Simulation summary

Compound & Space group & Case & Theory & Result \\
\hline
Sn5GeSi3C3 & Cm & +1% biaxial strain in the (010) plane & PBEsol & lowest zone-center optical phonon frequency (negative if imaginary) 67.77 cm^-1 \\
TiTaNi₂Si₂ & Amm2 & - & HSE06 & density of electronic states g(E) within roughly 0.2 eV on either side of the Fermi level 0.351 states/eV per atom \\
Ga₄P₃Bi & R3m & - & PET-OMAD-S (machine-learned potential) & volume 22.5 A^3/atom \\
La₄Pd₂Zn₂BC & I4/mmm & +2.4% uniaxial strain along [100] & HSE06 & volume 23.5 A^3/atom \\